First-principles data

| Formula | Case | Functional | Remark | Result |
|---|---|---|---|---|
| amorphous Al2O3 with 7.2 OH per nm² | reaction [C4H9O3P]H* + Ru(EtCp)2 → [C4H9O3P]Ru(EtCp)* + EtCpH (Ru(EtCp)2 = bis(ethylcyclopentadienyl)ruthenium) at a full inhibitor layer of butylphosphonic acid (bound by BuPO3H2 + OH* → PC4H10O3* + H2O; 5.4 per nm²), less one molecule per cell,, 1.11 nm² cell, gas at 10 Pa | transition-state theory on optB88-vdW//r2SCAN+rVV10 | not checked against measurements; one patch of a glass that a learned potential made; the reference layer relaxed to a lower form; the slab has a lower form; with estimated vibrations | decadic logarithm of the rate constant for release of the gaseous product from the surface in s⁻¹ at 250 °C 12.3 |
| (-111) facet of monoclinic HfO2 bearing 2.3 terminal and 6.9 bridging chlorine atoms per square nanometer | reaction Cl* + Hf(OtBu)4 → OtBu* + HfCl(OtBu)3 (Hf(OtBu)4 = tetrakis(tert-butoxo)hafnium), supercell area 1.31 nm², p_gas = 10 Pa | transition-state theory on ωB97M-V//r2SCAN+rVV10 | not checked against measurements; includes the strain of a crowded layer | decadic logarithm of the rate constant for release of the gaseous product from the surface in s⁻¹ at 250 °C 12.0 |
| amorphous SiO2 surface with an OH density of 4.1 nm⁻² | reaction O-H* + Ru(EtCp)2 → O-Ru(EtCp)* + EtCpH (Ru(EtCp)2 = bis(ethylcyclopentadienyl)ruthenium) at a full inhibitor layer of acetylacetone (enol) (bound by Hacac → C5H7O2* + H*; 0.7 per nm²), supercell area 1.45 nm², p_gas = 10 Pa | transition-state theory on optB88-vdW//r2SCAN+rVV10 | not checked against measurements; one patch of a glass that a learned potential made; the slab has a lower form; with estimated vibrations | decadic logarithm of the rate constant for release of the gaseous product from the surface in s⁻¹ at 250 °C 0.4; base-10 logarithm of the reactive sticking coefficient, 250 °C -13.8 |
| clean (110) surface of tungsten | reaction C11H19O2* + H2 → Hthd + H* at a full inhibitor layer of 2,2,6,6-tetramethyl-3,5-heptanedione (enol) (bound by Hthd → C11H19O2* + ½ H2; 1.3 per nm²), supercell area 1.48 nm², p_gas = 10 Pa | transition-state theory on r2SCAN+rVV10 | this method missed its lab check on layers' densities and losses | decadic logarithm of the rate constant for release of the gaseous product from the surface in s⁻¹ at 250 °C -7.2; base-10 logarithm of the reactive sticking coefficient, 250 °C -24.9 |